First-principles data

Task: estimate the band alignment in G0W0 (on r2SCAN's bands) result for lead cyanamide (010) (Pnma).
Answer: quasiparticle ionisation energy (IE) from G_0W_0 6.11 eV and depth of the G0W0 quasiparticle conduction band edge below the vacuum level 3.16 eV